Simulation summary

Compound; Case; Theory; Surface energy [J/m2]
face-centered cubic cesium; (110) surface, slab thickness = 13.4 Å; MACE-MPA-0 (machine-learned potential); 0.00